Formula & Symmetry & Case & Theory & Remark & Result \\
\hline
PdRb2Se2 & Immm & - & HSEsol & - & calculated VBM–CBM gap 1.8 eV \\
Al3ZnBa & I4mm & - & DFT-PBEsol & - & DOS near E_F (about ±0.4 eV) 0.368 states/eV per atom \\
CdPb4STe4 & R-3m & (11-20)-oriented surface, film thickness 8.8 Å & HSE12 & - & calculated VBM–CBM gap 1.8 eV \\
Mg2TaN3 & C2/c & (110) surface, 14.9 Å film & DFT-r2SCAN & - & electron affinity 2.2 eV \\
Sc4FeZn3 & P4/mmm & (110) surface, 6.8 Å film & DFT-HSE06 & - & calculated VBM–CBM gap 0.0 eV \\
ordered In0.5Ga0.5O & R-3m & (11-20)-oriented surface, film thickness 9.0 Å & r2SCAN+D3(BJ)-ATM & doubtful: the gap is so narrow that the bands may be crossed or inverted & calculated VBM–CBM gap 0.1 eV \\
ordered GaAs0.5Sb0.5 & Cm & Pb substituting for Ga (Pb_Ga) (site 4 of 8), substituted fraction x = 1/24 & DFT-HSE06 & doubtful & substitution energy 1.7 eV \\
Li3MgW2Pd18 & I4mm & - & DFT-PBEsol & - & E_form -0.2 eV/atom \\
InSc2S & R-3m & (11-20)-oriented surface, film thickness 7.1 Å & DFT-r2SCAN & - & WF 3.2 eV \\
InGaAl5P7 & R3m & - & EV93 & - & calculated largest E_g near the Fermi energy 1.635 eV; calculated energy separation between the highest filled and lowest empty states 1.635 eV \\
InPdRhY & F-43m & (110)-oriented surface, film thickness 7.0 Å & HISS & - & DOS near E_F (about ±0.2 eV) 0.540 states/eV per atom \\
Y8ZnAs3Te4 & R-3m & Si substituting for As, 1 in 6 & PET-OMat-S (machine-learned potential) & - & substitution energy 1.5 eV \\